Simulation summary

[DFT (PBEsol)] ordered Al₀.₂₅Ga₀.₇₅P (#215), -2.4% biaxial strain parallel to (001): hole mass (harmonic mean over directions) = 0.250 m_e, energy relative to the unstrained cell = 10.76 meV/atom, mean in-plane stress, positive in tension = -3.562 GPa
[vdW-DF2] ordered W₀.₅Mo₀.₅O₃ (#38), 1.5 GPa (remark: doubtful): hole mass (harmonic mean over directions) = 1.742 m_e
[DFT (PBE)] Ti₂BiNaO₆ (#12), -2% biaxial strain parallel to (100) (remark: doubtful): hole mass (harmonic mean over directions) = 1.702 m_e
[DFT (PBE)] ordered Ge₀.₂₅Si₀.₇₅O₂ (#143), 1.5 GPa: hole mass (harmonic mean over directions) = 1.837 m_e
[DFT (PBEsol)] Sc₂BeP₂S (#187): hole mass (harmonic mean over directions) = 0.383 m_e
[mBJ] ordered AlP₀.₇₅As₀.₂₅ (#121): hole mass (harmonic mean over directions) = 0.392 m_e
[DFT (PBE)] ordered In₀.₂Ga₀.₈N (#160), [112̄0]–[11̄00] shear strain: +1.5%: hole mass (harmonic mean over directions) = 0.346 m_e, energy relative to the unstrained cell = 0.871 meV/atom, shear stress = 1.481 GPa
[r2SCAN meta-GGA] HfGeO₄ (#166): hole mass (harmonic mean over directions) = 0.959 m_e
[DFT (PBEsol)] WSnO₅ (#6), [001]–[010] shear strain: +1.5%: hole mass (harmonic mean over directions) = 2.132 m_e, shear stress = 0.656 GPa
[vdW-DF-cx] ordered Sn₀.₂₅Ge₀.₅Si₀.₂₅O₂ (#35): hole mass (harmonic mean over directions) = 1.431 m_e
[DFT (PBEsol)] ordered In₁.₅Al₀.₅O₃ (#146) (remark: doubtful): hole mass (harmonic mean over directions) = 2.429 m_e
[DFT (PBEsol)] ordered Ba₀.₅Ca₀.₅TiO₃ (#6), 4 GPa: hole mass (harmonic mean over directions) = 1.162 m_e
[LDA (VWN)] ordered WS₀.₅Se₁.₅ (#156): hole mass (harmonic mean over directions) = 0.799 m_e
[r2SCAN meta-GGA] SnTiSr₂O₆ (#87) (remark: doubtful): hole mass (harmonic mean over directions) = 1.706 m_e
[DFT-LDA] ordered GeS₀.₂₅Se₀.₇₅ (#6) (remark: doubtful): hole mass (harmonic mean over directions) = 0.558 m_e
[DFT (PBE)] γ-TaNO (remark: doubtful): hole mass (harmonic mean over directions) = 1.146 m_e
[DFT (PBEsol)] ZrCuSiAs-type MnLaAsO, 4 GPa (remark: doubtful: the gap is so narrow that the bands may be inverted): hole mass (harmonic mean over directions) = 0.530 m_e
[RPBE] HfSi3C4 (P3m1): hole mass (harmonic mean over directions) = 0.398 m_e
[GLLB-SC] Ba2ZrTiO6 (P4/mmm), +2% biaxial strain in the (110) plane (remark: doubtful): hole mass (harmonic mean over directions) = 1.746 m_e
[DFT (PBEsol)] B₃Al₂Sb₅ (#5): hole mass (harmonic mean over directions) = 0.180 m_e
[r2SCAN meta-GGA] KInP2S7 (C2), +1.5% biaxial strain in the (010) plane: hole mass (harmonic mean over directions) = 1.402 m_e, energy relative to the unstrained cell = 1.459 meV/atom, mean in-plane stress, positive in tension = 0.651 GPa
[DFT (PBEsol)] cubic ZrBaO₃, uniaxially strained by +0.75% along [001] (remark: doubtful): hole mass (harmonic mean over directions) = 1.181 m_e
[mBJ] HfTeO4 (Cmmm): hole mass (harmonic mean over directions) = 2.268 m_e
[DFT (PBE)] ZnCs₃Cl₅ (#140), uniaxially strained by +1.5% along [100] (remark: doubtful): hole mass (harmonic mean over directions) = 2.352 m_e